| formula | symmetry | method | remark | formation energy [eV per atom] |
|---|---|---|---|---|
| Ag2GeSeTe2 | Cmc2_1 | HSE06 | - | -0.18 |
| W6Ni7 | R-3m | PBEsol | - | -0.05 |
| Mg3ZnO4 | Pm | PBEsol | - | -2.39 |
| InTl3Te2 | Cm | r²SCAN | doubtful: it includes the strain energy of another functional's geometry | -0.31 |
| Al3Ga3P5As | P1 | PBEsol | - | -0.47 |
| Hf4SiP | P4/mcc | r²SCAN+SOC | doubtful: it includes the strain energy of another functional's geometry | -0.93 |
| Au4Sr5Ge | P4/mmm | r²SCAN | - | -0.72 |
| ZrSnO3 | R-3 | HSE06 | doubtful: it includes the strain energy of another functional's geometry | -2.59 |
| GaAl4P3As2 | Cm | HSE06 | - | -0.65 |
| RhCoAs2P2 | Pc | TPSS | doubtful: it includes the strain energy of another functional's geometry | -0.46 |
| Nb4SnSe8 | F-43m | r²SCAN+SOC | doubtful: it includes the strain energy of another functional's geometry | -0.88 |
| BiKSeTe | R3m | r²SCAN+D4 | - | -0.81 |
| Al3Cu3Ni3Nb2Ti | Imm2 | PBEsol | - | -0.37 |
| YInO3 | Pnma | MS0 | doubtful: it includes the strain energy of another functional's geometry | -2.74 |
| Al7La6 | R-3m | PET-OMAD-S (machine-learned potential) | - | -0.38 |
| HgCd2Mg2S5 | Cm | MACE-MPA-0 (machine-learned potential) | - | -0.85 |
| InNi2Mg | P6_3/mmc | r²SCAN | - | -0.15 |
| BiInMg2 | Pmmn | PET-OMAD-S (machine-learned potential) | - | -0.12 |
| Al4Pt2Ti | R-3m | HSE06 | doubtful: it includes the strain energy of another functional's geometry | -1.00 |
| Ga4Mn2Sc | I4/mmm | PBEsol | - | -0.34 |
| Al2ZnNi2 | P-3m1 | MS-PBEl | doubtful: it includes the strain energy of another functional's geometry | -0.44 |
| Y3Sn4 | Cmcm | PBEsol | - | -0.77 |
| Mo3N2 | R-3m | SevenNet-0 (machine-learned potential) | - | -0.38 |
| SrCaGa2 | Amm2 | HSE06 | doubtful: it includes the strain energy of another functional's geometry | -0.42 |
| Bi3Sr4Ba2O2 | I4/mmm | HSE06 | doubtful: it includes the strain energy of another functional's geometry | -1.63 |
| Cu2Au3Pd3 | Immm | r²SCAN+SOC | doubtful: it includes the strain energy of another functional's geometry | -0.15 |
| InGa2AlSe6 | C2/c | HSE06 | - | -0.68 |
| SrAu2SnSe2S2 | C2 | PBEsol | - | -0.66 |
| Ru8Ir | I4/mmm | PET-OMat-S (machine-learned potential) | - | 0.07 |
| SrAl4O7 (strontium dialuminate) | C2/c | LDA | doubtful: it includes the strain energy of another functional's geometry | -3.41 |
| Co4InSn4Pb3 | Amm2 | vdW-DF-cx | doubtful: it includes the strain energy of another functional's geometry | 0.12 |
| GaAu2BaSi | P4/nmm | MS-PBEl | doubtful: it includes the strain energy of another functional's geometry | -0.56 |